Computed values

HSE06 predicts that the (100) Mo1 V10 surface (space group #12) (5.3 Å thick film) has a calculated E$_{g}$ of 0.00 eV. HSE06 predicts that the (100) surface of Ti8Si (space group I4/mmm) (12.9 Å film) has a calculated E$_{g}$ of 0.00 eV. HSE06 gives a (10$\bar{1}$1) slab of Mo1 Ta6 (roughly 8 Å in thickness, corresponding to a {653} face of the cubic parent) a calculated E$_{g}$ of 0.00 eV. SCAN+rVV10 gives the (010) Cl1 O2 Sb1 Sr1 surface (space group #11) (4.2 Å thick film) a calculated E$_{g}$ of 3.17 eV. r²SCAN+D3(BJ)-ATM gives the (11-20) surface of LaAu2ZnGa2 (space group P-3m1) (4.4 Å film) a calculated E$_{g}$ of 0.00 eV. r2SCAN predicts that the (11$\bar{2}$0) Bi2 O6 U1 surface (space group #164) (3.9 Å thick film) has a calculated E$_{g}$ of 2.36 eV. HSE12s gives the (110) In4 Sn1 Te5 surface (space group #139) (12.4 Å thick film) a calculated E$_{g}$ of 0.00 eV. HSE06 predicts that a (001) film of BaSnBi2 (about 9 Å thick (on the ordered crystal's own axes), with P for the outermost Bi) has a calculated E$_{g}$ of 0.00 eV. rev-vdW-DF2 gives Al1 Ga2 Pt2 (space group #164) a calculated E$_{g}$ of 0.00 eV. HSE06 gives Al3 Cu1 Ir1 Ni1 Y3 (space group #174) a calculated E$_{g}$ of 0.00 eV. HSE06 predicts that the (001) Nb1 Ni2 surface (space group #63) (11.0 Å thick film) has a calculated E$_{g}$ of 0.00 eV. r2SCAN predicts that Ag1 Br4 H2 Rb1 (space group #23) has a calculated E$_{g}$ of 3.47 eV. r2SCAN predicts that the (110) Ir4 Mo5 Rh1 surface (space group #123) (5.8 Å thick film) has a calculated E$_{g}$ of 0.00 eV. PBEsol predicts that C1 Cr4 Cu2 N1 (space group #25) has a calculated E$_{g}$ of 0.00 eV. mBEEF gives the (100) Ag1 Ga1 Mg2 Se4 surface (space group #121) (8.9 Å thick film) a calculated E$_{g}$ of 1.55 eV. HSE06 gives Co1 Rh1 Sn2 Sr1 (space group #129) a calculated E$_{g}$ of 0.00 eV. r²SCAN+SOC gives the (10-11) surface of Mo3N2 (space group R-3c) (8.3 Å film) a calculated E$_{g}$ of 0.00 eV. r²SCAN+rVV10 predicts that a nanosheet of Ni2 S1 Se3 (space group #12) (1L) (remark: doubtful: the gap is so narrow that the bands may be crossed or inverted) has a calculated E$_{g}$ of 0.13 eV. r2SCAN gives C1 O2 Zr6 (space group #162) a calculated E$_{g}$ of 0.00 eV. GW (G0W0@r²SCAN) predicts that the (110) surface of GeTe2 (space group I-42d) (12.4 Å film) has a calculated E$_{g}$ of 0.88 eV. In experiments on GeTe2 (phase not stated), the optical gap is 0.84 eV (film, annealed at 80 °C, partly crystallised, Tauc plot). PBEsol predicts that the (110) Mo1 Sb1 Ti2 surface (space group #123) (7.2 Å thick film) has a calculated E$_{g}$ of 0.00 eV. r2SCAN gives the (110) Fe1 Ru1 Sn1 Zr1 surface (space group #216) (6.7 Å thick film) a calculated E$_{g}$ of 0.00 eV. r2SCAN gives the (11$\bar{2}$0) Cl6 Cs1 Mn1 V1 surface (space group #149) (9.5 Å thick film) a calculated E$_{g}$ of 0.49 eV. PBEsol predicts that the (110) surface of FeCo5Al4 (space group P4/mmm) (4.0 Å film) has a calculated E$_{g}$ of 0.00 eV. HSEsol predicts that Al2 Ga1 In3 N6 (space group #5) has a calculated E$_{g}$ of 2.15 eV. HISS predicts that the (100) Ag5 Mg1 Sr1 surface (space group #119) (7.2 Å thick film) has a calculated E$_{g}$ of 0.00 eV. GW (G0W0@r²SCAN) predicts that the (100) Br1 Cl2 Rb1 Sr1 surface (space group #127) (3.8 Å thick film) (remark: doubtful) has a calculated E$_{g}$ of 7.65 eV. HSE06 gives Cr2 Hf3 N5 (space group #139) a calculated E$_{g}$ of 0.00 eV. HSE06 predicts that Ca1 Sb2 Ti1 (space group #160) has a calculated E$_{g}$ of 0.00 eV. HSE06 gives the (110) As2 Ba1 Mn1 O8 surface (space group #12) (8.9 Å thick film) (remark: not the ground state) a calculated E$_{g}$ of 3.41 eV. PBEsol gives C6 Nb1 Sc3 Ta2 (space group #12) a calculated E$_{g}$ of 0.00 eV. PBEsol gives Ba1 Mg3 (space group #225) a calculated E$_{g}$ of 0.00 eV.